Crystal, Symmetry, System, Functional, Remark, net magnetization [Bohr magnetons per atom]
Fe3SeO6, "P-1, #2", -, DFT (r2SCAN), -, 0.0
ZnCoO2, "P3m1, #156", -1% biaxial strain in the (0001) plane, DFT (PBEsol), not the ground state, 0.7